DFT results

Formula, Symmetry, Method, Result, lab value
CuRbO2, Cmcm, r2SCAN, density ρ 3.87 g/cm³; energy above the lowest-energy combination of other phases -78 meV/atom; cohesive energy of the solid 3.72 eV/atom, -
Bi3InY4As, P4/nmm, r2SCAN, density ρ 7.31 g/cm³; energy above the lowest-energy combination of other phases 80 meV/atom; cohesive energy of the solid 4.26 eV/atom; DOS at EF 0.17 per eV per atom, -
Co3MnTi2, R-3m, r2SCAN, density ρ 7.03 g/cm³; energy above the lowest-energy combination of other phases 153 meV/atom; cohesive energy of the solid 4.69 eV/atom; DOS at EF 0.86 per eV per atom, -
Cu4Bi4O4S5, I4/mmm, r²SCAN+rVV10, density ρ 7.66 g/cm³; energy above the lowest-energy combination of other phases 58 meV/atom; cohesive energy of the solid 3.87 eV/atom; DOS at EF 0.34 per eV per atom, -
Ac2TiO5, Pna21, r2SCAN, density ρ 7.18 g/cm³; energy above the lowest-energy combination of other phases -6 meV/atom; cohesive energy of the solid 6.89 eV/atom, -
AuFe2, I4/mmm, r2SCAN, density ρ 12.29 g/cm³; energy above the lowest-energy combination of other phases 46 meV/atom; cohesive energy of the solid 4.20 eV/atom; DOS at EF 0.50 per eV per atom, -
vaterite LuBO3, C2/c, r2SCAN, density ρ 7.44 g/cm³; energy above the lowest-energy combination of other phases -42 meV/atom; cohesive energy of the solid 7.14 eV/atom, LuBO3 (phase not stated): density 6.9 g/cm³
KTh2S4, P21/m, r2SCAN, density ρ 4.60 g/cm³; energy above the lowest-energy combination of other phases 131 meV/atom; cohesive energy of the solid 5.53 eV/atom; DOS at EF 0.63 per eV per atom, -
CuTmO2, P6_3/mmc, r2SCAN, density ρ 7.56 g/cm³; energy above the lowest-energy combination of other phases 25 meV/atom, -
Cu3La2Ba10O6N6, Immm, PBEsol, density ρ 6.21 g/cm³; energy above the lowest-energy combination of other phases 32 meV/atom; DOS at EF 0.40 per eV per atom, -
TaFeO4, C2/m, r²SCAN+U, density ρ 6.51 g/cm³; energy above the lowest-energy combination of other phases 10 meV/atom, -
PdK8I6, Fm-3m, r²SCAN+rVV10, density ρ 2.82 g/cm³; energy above the lowest-energy combination of other phases 75 meV/atom; cohesive energy of the solid 2.65 eV/atom, -
CaTh4(AsO4)6, P1, r2SCAN, density ρ 5.67 g/cm³; energy above the lowest-energy combination of other phases 2 meV/atom; cohesive energy of the solid 5.66 eV/atom, -
Bi2Ga6Ir8K, P4/mmm, r2SCAN, density ρ 13.25 g/cm³; energy above the lowest-energy combination of other phases 21 meV/atom; cohesive energy of the solid 5.03 eV/atom; DOS at EF 0.21 per eV per atom, -
Co2MnNbSb2, I-42d, r2SCAN, density ρ 8.22 g/cm³; energy above the lowest-energy combination of other phases -1 meV/atom; cohesive energy of the solid 4.33 eV/atom; DOS at EF 0.38 per eV per atom, -
Ba4Ni2Ir3In, P2/m, r2SCAN, density ρ 6.80 g/cm³; energy above the lowest-energy combination of other phases 98 meV/atom; cohesive energy of the solid 4.33 eV/atom; DOS at EF 0.73 per eV per atom, -
α-BaTiP2O8, -, r2SCAN, density ρ 3.74 g/cm³; energy above the lowest-energy combination of other phases -33 meV/atom; cohesive energy of the solid 5.99 eV/atom, -
HfMo3Se8, P3m1, HSE06+D3, density ρ 7.69 g/cm³; energy above the lowest-energy combination of other phases 162 meV/atom, -
Co4Mo3NbSi4, P1, r2SCAN, density ρ 8.27 g/cm³; energy above the lowest-energy combination of other phases -6 meV/atom; cohesive energy of the solid 5.57 eV/atom; DOS at EF 0.42 per eV per atom, -
NaU2Hf4P7, C2/m, r2SCAN, density ρ 8.59 g/cm³; energy above the lowest-energy combination of other phases 6 meV/atom; cohesive energy of the solid 5.66 eV/atom; DOS at EF 0.44 per eV per atom, -
Co7NiSi16, Fm-3m, r2SCAN, density ρ 5.08 g/cm³; energy above the lowest-energy combination of other phases -1 meV/atom; cohesive energy of the solid 5.10 eV/atom; DOS at EF 0.31 per eV per atom, -
Y2Si2O7, C2, PBEsol, density ρ 4.25 g/cm³; energy above the lowest-energy combination of other phases 73 meV/atom, "Y2Si2O7 (keiviite, monoclinic, thortveitite group, C2/m): density 4.05 g/cm³"
V3ZnO8, C2/c, r²SCAN+U, density ρ 3.88 g/cm³; energy above the lowest-energy combination of other phases -3 meV/atom, -
Mo3Li4K4Se7, Fm-3m, r2SCAN, density ρ 3.97 g/cm³; energy above the lowest-energy combination of other phases 111 meV/atom; cohesive energy of the solid 3.53 eV/atom, -